Calculated properties

Q: What does harmonic transition-state theory on r2SCAN+rVV10//rev-vdW-DF2 give for the reaction Al(CH3)2* + MoOF4* → Al(CH3)2F* + MoOF3* on Mo(110) (remark: the same calculation in rev-vdW-DF2 missed its lab check on barriers; a pose with a barely broken bond is lower; only an estimate, as no saddle converged)?
A: The log10 of the reverse rate constant in s⁻¹ at 300 °C, per site at unit coverages is 4.1.

Q: What does scalar-relativistic Hartree-Fock give for an isolated O⁰–Ta⁰ atom pair (lowest electronic state found, classical scattering, repulsive part of the potential, vs. center-of-mass energy) (remark: not checked against measurements)?
A: The σ_m at 100 eV is 2.74 Å², the σ_m at 300 eV is 1.72 Å², the σ_m at 1000 eV is 0.910 Å² and the σ_m at 3000 eV is 0.442 Å².

Q: What does RPBE//rev-vdW-DF2 give for the CH3* adlayer on Mo–Si-terminated tetragonal MoSi2(110) (lateral cell area: 1.25 nm²) (remark: not checked against measurements; the surface itself rearranges; at best metastable in rev-vdW-DF2; a forced packing, past saturation)?
A: The coverage-averaged adsorption energy at 12.8/nm², per adsorbate, negative when stable is -0.43 eV.

Q: What does transition-state theory on r2SCAN+rVV10 give for the reaction [C5HF6O2]* + Mo(CO)6 → [C5HF6O2]Mo(CO)5* + CO at a full inhibitor layer of hexafluoroacetylacetone (enol) (bound by Hhfac + OH* → C5HO2F6* + H2O; 2.7 per nm²), less one molecule per cell, on amorphous Al2O3 with 7.2 OH per 100 Å² of surface (A = 1.11 nm², P = 10 Pa) (remark: not checked against measurements; one patch of a glass that a learned potential made; the slab has a lower form; with estimated vibrations)?
A: The Arrhenius E_a of the reaction from the adsorbed state at 250 °C is 1.77 eV, the lg(A/s⁻¹) for the forward reaction of the adsorbed reactant, T = 250 °C is 12.3, the log10[k(250 °C)/s⁻¹] for the adsorbed precursor state reacting is -4.8, the log10(k_−1/s⁻¹) for the reverse step at 250 °C is 11.9 and the log10 of the reactive uptake coefficient at 250 °C is -16.4.

Q: What does DFT-r2SCAN give for the Ca-Cu-In compound CaCu4In in F-43m (remark: not checked against measurements)?
A: The fraction of the Fermi surface area on open sheets is 100 %.

Task: estimate the harmonic transition-state theory on rev-vdW-DF2 result for the surface reaction CHCHCHCHCH_ads → CHCHCHCCH_ads + H_ads on NiSi(010) terminated by both Ni and Si atoms (axis convention b < a < c) (remark: this method missed its lab check on barriers).
Answer: log10 of the reverse rate constant in s⁻¹ at 300 °C, per site at unit coverages 3.6

Task: estimate the DFT-PBEsol result for polar orthorhombic (Pca21) ZrO2 with La on 6.25% of the cation sites, Ti on 3.12% of the cation sites and compensating vacancies on 1.56% of the O sites (stress-free, one quasi-random Zr29La2TiO63 cell, lowest unconstrained path found for polarization reversal in 32 formula units) (remark: not checked against measurements).
Answer: energy barrier to polarisation reversal, ΔE_b 12.5 meV per formula unit

Task: estimate the HSE06 on r2SCAN+rVV10 geometries result for wurtzite Al0.67Sc0.33N with Be on 2.08% of the cation sites and O on 2.08% of the anion sites (stress-free, one quasi-random Al31Sc16BeN47O cell, uniform polarization reversal through the layered hexagonal structure) (remark: not checked against measurements).
Answer: energy barrier to polarisation reversal, ΔE_b 86.2 meV per formula unit

Task: estimate the LAK on r2SCAN geometries result for heavily doped Ge (Fd-3m) with N substituting for 1.85% of the host atoms (8.1×10²⁰ cm⁻³) (neutral dopants on a regular lattice, r2SCAN cell of the dopant-free crystal, SOC off, L valley used for the CBM) (remark: not checked against measurements).
Answer: Γ-valley offset from the conduction band edge in the undoped material 0.032 eV and Δ-valley energy at 0.81 Γ–X relative to the CBM (undoped) 0.301 eV

Q: What does HSE06 on r2SCAN geometries give for an In atom (bonded to 6 O; 3.73 Å from the defect) at interstitial H (charge +1; as a hydroxyl; nearest metals Ga at 2.3 Å, Ga at 2.5 Å, In at 3.2 Å, Ga at 3.4 Å and In at 3.5 Å) in InGaZnO4 (amorphous, quench rate = 270 K/ps) (remark: such values missed their lab check, which had only other elements; a learned potential made the glass; includes a lasting rearrangement of the glass)?
A: The C_Q (e²qQ/h) of ¹¹⁵In is -185 MHz.

Q: What does PBE0-D3(BJ) give for the gas-phase reaction TiCl4 → TiCl3 + Cl?
A: The bond-breaking enthalpy at 298 K is 369.1 kJ/mol and the ΔS_rxn at 298 K and 1 bar is 148 J/(mol K).

Q: What does r2SCAN+rVV10 give for F adsorbed on free-standing single-layer GaSe (remark: the same atoms are lower as another defect; such values missed their lab check)?
A: The (+1/0) level relative to the valence band maximum is 0.53 eV, the (+1/0) level's depth below the conduction band minimum is 2.06 eV, the (+1/0) charge transition level relative to the vacuum level is -5.55 eV, the (0/−1) level relative to the valence band maximum is 1.32 eV, the (0/−1) level's depth below the conduction band minimum is 1.27 eV and the (0/-1) charge transition level relative to the vacuum level is -4.76 eV.

Q: What does DFT-HSE06 give for W on Hf's site in a stack of orthorhombic Hf0.5Zr0.5O2 between W(001) electrodes (1.7 Å from the electrode's outer plane at interface 1, at a site bonded to 6 O, 7.5×10¹³ per cm²) (remark: one site in one model; the defect moves or rebonds away from this site; includes another atom's leaving its site)?
A: The change in the electrode's Bader electron count caused by the defect is -1.50 and the Bader charge of the W atom is 0.14 e.

Task: estimate the transition-state theory on optB88-vdW//r2SCAN+rVV10 result for the reaction HfCpCl3 → Hf(C5H5)Cl2* + Cl* (HfCpCl3 = trichloro(cyclopentadienyl)hafnium) on a-MoO3 with 4.1 OH/nm² (Mo native oxide model) (A = 1.46 nm², P = 10 Pa) (remark: r2SCAN+rVV10 missed its lab check on sticking probabilities; from a constrained structure, not a true saddle; one patch of a glass that a learned potential made; the product can fall back, so it assumes a further step that takes 1 s; with estimated vibrations).
Answer: log10 of the site-normalized net reaction rate in s⁻¹ at 150 °C, with competing channels neglected -2.0, log10 of the site-normalized net reaction rate in s⁻¹ at 250 °C, with competing channels neglected -4.5, log10 of the site-normalized net reaction rate in s⁻¹ at 350 °C, with competing channels neglected -6.2 and log10 of the site-normalized net reaction rate in s⁻¹ at 450 °C, with competing channels neglected -7.4

Task: estimate the HSE06-D3(BJ)//r2SCAN+rVV10 result for the etch step (*O)SiF3 + H2O(g) → *OH + SiF3(OH)(g) (H2O breaking the last Si-O back bond; once the site has reacted with 2 HF) on amorphous SiO2 slab with an areal density of 4.1 OH per nm² (one Si at the site coordinated before the step to F at 1.56, 1.57 and 1.57 Å and O at 1.60 Å, 1.45 nm² simulation cell) (remark: not checked against measurements; one patch of a glass that a learned potential made; one site of one small amorphous model; the surface is metastable, as it has a lower form).
Answer: adsorption energy before reaction (negative if bound) -0.50 eV, net reaction energy including product desorption, relative to the separated reactants 0.36 eV, most favorable ΔE_r among the sites examined, with reactants and products both at infinite separation 0.17 eV and E(adsorbed products) − E(separated reactants) -0.33 eV

Q: What does r2SCAN on r2SCAN+rVV10 geometries give for a surface Ru atom (bonded to 9 Ru, and to C of the adsorbate; level with the adsorbate-free surface's top heavy atom) beside intact adsorbed CF3 on uncovered (0001) face of ruthenium (at a coverage of 0.99/nm²)?
A: The Bader charge on Ru in the ground state is 0.07 e and the net Bader charge of the core-ionized ruthenium atom, core-hole charge included is -0.24 e.